Computed values

pristine (-111) facet of m-HfO2, Cl atom (in Cl2P; bonded to P, and to Hf of the surface; one of 2 alike) of reacted PCl3 (split into Cl2P (on Hf and O) and Cl (on Hf)), adsorbate coverage of 0.76 per nm²; r²SCAN+rVV10 (remark: other products may be lower); interatomic distance between bonded Cl and P atoms 2.18 Å; d(Cl–Hf_surf) 2.85 Å; vertical distance above the highest heavy atom of the adsorbate-free surface 1.6 Å